At the r2SCAN ΔSCF on r2SCAN+rVV10 geometries level, a surface Mo atom (bonded to 10 Mo, and to Cl of the adsorbate; level with the adsorbate-free surface's top heavy atom; one of 6 alike) beside intact adsorbed TiCl4 on bare Mo(110) (coverage 0.89 per nm²) (remark: its lab check passed, but had no case like this; partly dissociated, with a bond stretched by over 18%; at best metastable, as a reacted form is lower) shows a core-level Mo 3d5/2 binding energy (from the Fermi level, calibrated to one measured line) of 227.73 eV, a core-level Mo 3d5/2 binding-energy shift (relative to the substrate's own line) of -0.17 eV, an initial-state part of the Mo 3d5/2 shift (relative to the substrate's own line) of 0.00 eV and a final-state (screening) part of the Mo 3d5/2 shift (relative to the substrate's own line) of -0.17 eV.